Calculated properties

Sn2MoNb5 (P-4m2), neutral missing Nb atom (site 1 of 2), 32-atom supercell; PBEsol; mean density of states in a window of roughly ±0.4 eV centred on E_F 0.936 states/eV per atom